Calculated properties

Task: estimate the r2SCAN+U shifted to the HSE06 gap result for Ba2AlMoO6 [I4/mmm].
Answer: long-wavelength limit of the optical refractive index n∞ 2.24, optical permittivity ε_opt 5.01, RI at 589 nm 2.34, long-wavelength birefringence 0.119, 589 nm birefringence 0.133 and photon energy at which the direct absorption coefficient reaches 1 μm⁻¹ 3.11 eV

Task: estimate the r2SCAN+rVV10 result for RePO3Cl6 [P2_1/c].
Answer: avg. Bader vol. (Re) 10.4 Å^3, avg. Bader vol. (P) 4.9 Å^3, avg. Bader vol. (O) 16.3 Å^3 and avg. Bader vol. (Cl) 30.4 Å^3